First-principles data

Be segregant at the Σ3 (112)[1-10] STGB in bcc Mo, solute concentration at the boundary of 1 atom/0.73 nm²; PBEsol (remark: the same calculation in r2SCAN missed its lab check); segregation energy at the preferred site with respect to the substitutional position in bulk Mo (negative = exothermic): -0.12 eV